DFT results

Within GGA-PBEsol, perovskite BaTiO3 with 1 Zr for Ti in 8 formula units (stress-free) (remark: not checked against measurements) is found to have an excess energy over a mechanical mixture of 0.875 perovskite BaTiO3 and 0.125 perovskite BaZrO3 of 7.2 meV per formula unit.